hafnium orthosilicate in C222_1, no. 20 was studied in DFT (PBE) (remark: doubtful), where its directionally averaged hole effective mass (harmonic mean) equals 2.886 m_e. LaGa5Al2O12 in R3 was studied in MACE-MPA-0 (machine-learned potential), where its bulk modulus equals 184 GPa. Within PBE+D3(BJ), Mo2SSe3 in P3m1 (-1% biaxial strain in the (0001) plane) is found to have an atomic volume of 18.8 Å3/atom. Within DFT (r2SCAN), LaRu2Cd2B (lanthanum ruthenium cadmium boride) in P4/mmm, no. 123 (+4.5% biaxial strain in the (001) plane) is found to have a D(E) averaged from about 0.2 eV below to about 0.2 eV above EF of 0.458 states/eV per atom, a strain energy of 48.63 meV per atom and an average in-plane stress (σxx + σyy)/2 (tensile > 0) of 9.004 GPa. Within r²SCAN+rVV10, ScBN2 in P-6m2, no. 187 (on the lattice of AlBN2) (remark: doubtful) is found to have a D(E) averaged from about 0.4 eV below to about 0.4 eV above EF of 0.327 states/eV per atom. VTaC2 in P-6 was studied in PET-MAD-S 1.6 (machine-learned potential), where its bulk modulus equals 242 GPa. Ga4B2N3P3 in P3m1, no. 156 (at 6 GPa) was studied in r²SCAN+rVV10, where its D(E) averaged from about 0.4 eV below to about 0.4 eV above EF equals 0.140 states/eV per atom. Within PET-MAD-S 1.6 (machine-learned potential), ordered Sn0.25Ge0.75 in R3m, no. 160 (-1% biaxial strain in the (11-20) plane) is found to have an atomic volume of 25.8 Å3/atom.